DFT (LDA) gives Hf₂CSn MAX phase (space group No. 194) a density of states within about 0.4 eV of the Fermi level of 0.338 states/eV per atom.

DFT-PBE predicts that the neutral Sb vacancy (5-fold site) in SrCu₂Sb₂ (space group No. 129) (30-atom cell) (remark: doubtful) has a density of states within about 0.4 eV of the Fermi level of 0.271 states/eV per atom.